| Formula | Functional | Remark | E$_b$ of the adatom relative to the free atom (negative = bound) [eV] |
|---|---|---|---|
| one zinc atom adsorbed on the bare (001) face of β-phase Mo$_2$N | rev-vdW-DF2 | the same calculation in r2SCAN+rVV10 missed its lab check on metal adatoms | -1.400 |
| Co on Ir(111)-supported pseudomorphic bilayer Ru (one adatom) | RPBE | the same calculation in r2SCAN+rVV10 missed its lab check on metal adatoms; the added element's arrangement is assumed | -3.561 |
| a single Zn adatom on diamond(111), with one H on each top C atom | rev-vdW-DF2 | the same calculation in r2SCAN+rVV10 missed its lab check on metal adatoms | -0.116 |
| P/W$_2$N(001) (single adatom, clean surface, tetragonal β-Mo$_2$N structure type) | RPBE | not checked against measurements; the surface is metastable, as it has a lower form | -5.366 |
| single Sb atom adsorbed on Fe(100) | RPBE | not checked against measurements | -3.823 |
| single Pt atom adsorbed on Os(0001) | RPBE | the same calculation in r2SCAN+rVV10 missed its lab check on metal adatoms | -4.922 |
| Ga_1 on monolayer WSe$_2$ | PBEsol | the same calculation in r2SCAN+rVV10 missed its lab check on metal adatoms | -1.103 |
| single Ni adatom on monolayer h-BN under 3% of biaxial tension | PBEsol | the same calculation in r2SCAN+rVV10 missed its lab check on metal adatoms | -1.765 |
| single yttrium adatom on a bare GaN(10$\bar{1}$0) surface | rev-vdW-DF2 | the same calculation in r2SCAN+rVV10 missed its lab check on metal adatoms; the adatom is metastable, as it's lower once it enters or rearranges the surface | -4.995 |
| a single W adatom on two layers of pseudomorphic Pd on Cu(100) | RPBE | the same calculation in r2SCAN+rVV10 missed its lab check on metal adatoms; the adatom is metastable, as it's lower once it enters or rearranges the surface; the adatom is partly embedded, or the surface buckles under it; the added element's arrangement is assumed | -6.667 |
| single P adatom on bare CoSi2(111), ending in a Si-Co-Si trilayer | RPBE | not checked against measurements | -3.697 |
| a single Ru adatom on Pt(111) under 1.5% of biaxial compression | r²SCAN+rVV10 | this method missed its lab check on metal adatoms; the program warned about an electronic state | -4.656 |
| single V atom adsorbed on Al(111) | RPBE | the same calculation in r2SCAN+rVV10 missed its lab check on metal adatoms | -2.686 |
| single chromium adatom on a bare RuAl(110) surface | rev-vdW-DF2 | the same calculation in r2SCAN+rVV10 missed its lab check on metal adatoms | -3.355 |
| single In atom adsorbed on Nb(110) | RPBE | the same calculation in r2SCAN+rVV10 missed its lab check on metal adatoms | -2.313 |
| single Re atom adsorbed on Ni(111) | RPBE | the same calculation in r2SCAN+rVV10 missed its lab check on metal adatoms; functionals disagree on its spin | -3.640 |